Calculated properties

Calculations on PuNi2Si2 in I4/mmm with PBEsol yield a mean atomic volume of 15 Å³/atom.

With r2SCAN, we obtain for HfTiVTa2C5 in Pm (biaxial ε_∥ = +0.8%, (001) plane) a cell parameter a of 5.469 Å, a unit cell dimension b of 3.156 Å, a lattice parameter c of 12.77 Å, a density of 10.65 g/cc, a mean nearest-neighbour distance of 2.174 Å and a shortest V–neighbor distance in the first coordination shell of 2.036 Å.